V_Ga close to the coherent Al0.5Ga0.5N/GaN(0001) heterointerface, Al0.5Ga0.5N strained to GaN, 1.0 Å into the Al0.5Ga0.5N from interface 2, the N face, (000-1), of GaN against Al0.5Ga0.5N, at a site bonded to 4 N; HSE06 (remark: one site in one model; shallow levels aren't counted; the defect moves or rebonds away from this site); stable defect charge at EF − EV = 0, with EV that of GaN 3 e; equilibrium charge state with EF at the conduction band edge of GaN -3 e
Ti diffusion along the Σ19 (331)[1-10] symmetric tilt grain boundary in fcc Al; PBEsol (remark: the same calculation in r2SCAN missed its lab check); activation energy for migration of the Ti–vacancy pair on Al sites along [1-10] 1.14 eV; activation energy for migration of the Ti–vacancy pair on Al sites along [11-6] 1.29 eV; Ti interstitial/interstitialcy migration energy, [1-10] direction 0.80 eV; Ti interstitial/interstitialcy migration energy, [11-6] direction 1.18 eV